(101)-oriented alpha-cristobalite SiO₂ with 4.9 Q3 Si-OH surface sites per nm², band of the Si-O stretch of O bonded to Hf and Si (mixed with the Hf-O stretch of O bonded to Hf and Si; one mode per cell) at the reacting site after the step O-HfBr3* + H2S → O-HfBr2(SH)* + HBr (earlier: HfBr4 binds at O-H and loses Br as HBr), 1.6 nm² cell / r2SCAN+rVV10 (remark: the product may have lower forms) / mean length of the stretching bonds 1.618 Å / Cartesian force constant between the bond's two atoms (along the bond) 23.5 eV/Å² / share of the named motion in the band 52 %